Calculated properties

Calculations on the gas-phase ligand exchange MoO2Cl2 + GeH4 → MoH(O)2Cl + GeH3Cl with PW6B95-D3(BJ)//ωB97X-D3(BJ) (remark: not checked against measurements) yield an enthalpy of reaction at 298 K of 63.6 kJ mol⁻¹.
Calculations on the oxidative addition Rh(CH2CHCH2)(CO)(g) + GeH4(g) → RhH(CH2CHCH2)(GeH3)(CO)(g) with r²SCAN-D4//ωB97X-D3(BJ) (remark: the same calculation in ωB97M-V missed its lab check on transition metals' reaction enthalpies; the bond is only partly broken in the product) yield an enthalpy of reaction at 298 K of -137.9 kJ mol⁻¹.
Calculations on the exchange reaction Al(CH3)2Cl(g) + SiF4(g) → Al(CH3)ClF(g) + SiF3CH3(g) with CCSD(T)//ωB97X-D3(BJ) (remark: not checked against measurements) yield an enthalpy of reaction at 298 K of -53.6 kJ mol⁻¹.
Calculations on the gas-phase abstraction Al(CH3CH(CH3)O)(CH3)2 + Br → Al(CH3C(CH3)O)(CH3)2 + HBr with CCSD(T)//ωB97X-D3(BJ) yield an enthalpy of reaction at 298 K of 25.2 kJ mol⁻¹.
With PW6B95-D3(BJ)//ωB97X-D3(BJ), we obtain for gas-phase abstraction from Ta(CH3O)5 by CH3 to form Ta(CH3O)4(HCHO) and CH4 (remark: the same calculation in ωB97M-V missed its lab check on transition metals' reaction enthalpies) an enthalpy of reaction at 298 K of -54.8 kJ mol⁻¹.
With r²SCAN-D4//ωB97X-D3(BJ), we obtain for the gas-phase reaction Mo(MeCp)(CO)(NO) + SiH3NHSiH3 → MoH(N(SiH3)2)(MeCp)(CO)(NO) (second reactant: a molecular model of an imide bridge; surface modeled: silicon nitride) (remark: not checked against measurements; the path may end in a higher isomer of the product) an enthalpy of reaction at 298 K of -98.8 kJ mol⁻¹.
With ωB97M-V//ωB97X-D3(BJ), we obtain for the exchange reaction RuCl4(g) + Zn(C2H5)2(g) → Ru(C2H5)Cl3(g) + Zn(C2H5)Cl(g) (remark: not checked against measurements; a ground state's spin is unsure) an enthalpy of reaction at 298 K of -152.4 kJ mol⁻¹, a ΔG_r at 1 bar and 100 °C of -155.5 kJ mol⁻¹, a ΔG_r at 1 bar and 200 °C of -156.7 kJ mol⁻¹, a ΔG_r at 1 bar and 300 °C of -157.9 kJ mol⁻¹ and a ΔG_r at 1 bar and 400 °C of -159.2 kJ mol⁻¹.
With CCSD(T)//ωB97X-D3(BJ), we obtain for the oxidative addition W(CO)5(g) + PH3(g) → WH(PH2)(CO)5(g) (remark: the same calculation in ωB97M-V missed its lab check on transition metals' reaction enthalpies; a species has a lower, rearranged form) an enthalpy of reaction at 298 K of -52.4 kJ mol⁻¹.
Calculations on the gas-phase ligand exchange Sc(Me-amd)Cp2 + BH3 → ScHCp2 + BH2N(C(CH3)(NCH3))(CH3) (Me-amd: N,N'-dimethylacetamidinate) with r²SCAN-D4//ωB97X-D3(BJ) (remark: not checked against measurements) yield an enthalpy of reaction at 298 K of 54.6 kJ mol⁻¹.
Calculations on the oxidative addition Pt(CH2CHCH2)2(g) + SiHCl3(g) → PtH(CH2CHCH2)2(SiCl3)(g) with PBE0-D3(BJ)//ωB97X-D3(BJ) (remark: the same calculation in ωB97M-V missed its lab check on transition metals' reaction enthalpies) yield an enthalpy of reaction at 298 K of -50.3 kJ mol⁻¹.
With PBE0-D3(BJ)//ωB97X-D3(BJ), we obtain for the gas-phase abstraction Hf(N(CH3)2)4 + CH3 → Hf(CH3NCH2)(N(CH3)2)3 + CH4 (remark: the same calculation in ωB97M-V missed its lab check on transition metals' reaction enthalpies) an enthalpy of reaction at 298 K of -67.1 kJ mol⁻¹.
With CCSD(T)//PBE0-D3(BJ), we obtain for the gas-phase reaction Cu(Me-amd) → Cu + Me-amd (Me-amd: N,N'-dimethylacetamidinate) (remark: not checked against measurements; the program warned about an electronic state) a reaction enthalpy at 298 K of 280.8 kJ mol⁻¹.
With r²SCAN-D4//ωB97X-D3(BJ), we obtain for the oxidative addition Rh(acac)(CO) (g) + GeH4 (g) → RhH(GeH3)(acac)(CO) (g) (acac: acetylacetonate) (remark: the same calculation in ωB97M-V missed its lab check on transition metals' reaction enthalpies) an enthalpy of reaction at 298 K of -175.1 kJ mol⁻¹.
Calculations on the gas-phase conversion of Ti(NH2)2I2 to Ti(NH2)3I via protonolysis by NH3 with release of HI with ωB97M-V//ωB97X-D3(BJ) (remark: this method missed its lab check on transition metals' reaction enthalpies) yield an enthalpy of reaction at 298 K of 58.4 kJ mol⁻¹, a ΔG_r at 1 bar and 100 °C of 60.8 kJ mol⁻¹, a ΔG_r at 1 bar and 200 °C of 60.7 kJ mol⁻¹, a ΔG_r at 1 bar and 300 °C of 60.2 kJ mol⁻¹ and a ΔG_r at 1 bar and 400 °C of 59.5 kJ mol⁻¹.
With CCSD(T)//ωB97X-D3(BJ), we obtain for the gas-phase ligand exchange MoBr4 + Al(CH3)3 → Mo(CH3)Br3 + Al(CH3)2Br (remark: not checked against measurements) an enthalpy of reaction at 298 K of -50.3 kJ mol⁻¹.
Calculations on the exchange reaction SiHBr3(g) + SiH4(g) → SiH2Br2(g) + SiH3Br(g) with r²SCAN-D4//ωB97X-D3(BJ) (remark: not checked against measurements) yield an enthalpy of reaction at 298 K of 3.1 kJ mol⁻¹.
With ωB97M-V//ωB97X-D3(BJ), we obtain for the oxidative addition Mo(C6H6)(CO)2(g) + Si2H6(g) → Mo(C6H6)(SiH3)2(CO)2(g) (remark: this method missed its lab check on transition metals' reaction enthalpies; the path may end in a higher isomer of the product) an enthalpy of reaction at 298 K of -178.7 kJ mol⁻¹, a ΔG_r at 1 bar and 100 °C of -113.0 kJ mol⁻¹, a ΔG_r at 1 bar and 200 °C of -95.1 kJ mol⁻¹, a ΔG_r at 1 bar and 300 °C of -77.3 kJ mol⁻¹ and a ΔG_r at 1 bar and 400 °C of -59.6 kJ mol⁻¹.
With PBE0-D3(BJ)//ωB97X-D3(BJ), we obtain for the exchange reaction Ga(C2H5)3(g) + Ga(CH3)3(g) → Ga(C2H5)2(CH3)(g) + Ga(C2H5)(CH3)2(g) (remark: not checked against measurements) an enthalpy of reaction at 298 K of -0.5 kJ mol⁻¹.
With r²SCAN-D4//ωB97X-D3(BJ), we obtain for the gas-phase conversion of SiCl4 to SiCl3OC(CH3)(O) via protonolysis by CH3C(O)OH with release of HCl an enthalpy of reaction at 298 K of -0.9 kJ mol⁻¹.
With r²SCAN-D4//ωB97X-D3(BJ), we obtain for the exchange reaction RhF6(g) + GeH4(g) → RhHF5(g) + GeH3F(g) (remark: not checked against measurements; a species has a lower, rearranged form) an enthalpy of reaction at 298 K of -71.5 kJ mol⁻¹.
Calculations on the protolytic cleavage of a ligand from Ti(CH3)Cl3 by HN(CH3)2 yielding Ti(N(CH3)2)(CH3)Cl2 and HCl in the gas phase with CCSD(T)//ωB97X-D3(BJ) (remark: the same calculation in ωB97M-V missed its lab check on transition metals' reaction enthalpies) yield an enthalpy of reaction at 298 K of 38.0 kJ mol⁻¹.
With PBE0-D3(BJ)//ωB97X-D3(BJ), we obtain for the exchange reaction WHBr4(g) + BH3(g) → WH2Br3(g) + BH2Br(g) (remark: not checked against measurements; strong spin-orbit coupling is left out) an enthalpy of reaction at 298 K of -7.2 kJ mol⁻¹.
Calculations on gas-phase abstraction from W(CH3)6 by NH2 to form W(CH2)(CH3)5 and NH3 with PBE0-D3(BJ)//ωB97X-D3(BJ) (remark: the same calculation in ωB97M-V missed its lab check on transition metals' reaction enthalpies; a species has a lower, rearranged form) yield an enthalpy of reaction at 298 K of -43.7 kJ mol⁻¹.
Calculations on the exchange reaction RhCl(CO)2(g) + In(CH3)3(g) → Rh(CH3)(CO)2(g) + In(CH3)2Cl(g) with PBE0-D3(BJ)//ωB97X-D3(BJ) (remark: not checked against measurements) yield an enthalpy of reaction at 298 K of -24.0 kJ mol⁻¹.